r²SCAN on r²SCAN+rVV10 geometries predicts that an Al atom (bonded to 2 C, and to F of the surface) of intact adsorbed AlEt3 on amorphous Al2O3 with 7.2 F atoms/nm² (adsorbed at a surface density of 0.90 × 10¹⁴ per cm²) (remark: one small patch, and a learned potential made the glass; the surface is metastable, as it has a lower form; partly dissociated, with a bond stretched by over 18%; a bond of the surface opens) has an Al Bader charge (ground state) of 2.29 e, a Bader charge of Al with the core hole (hole charge included) of 2.29 e and a Bader electrons gained by the adsorbate upon core-hole creation (overestimates the charge transfer) of 0.13.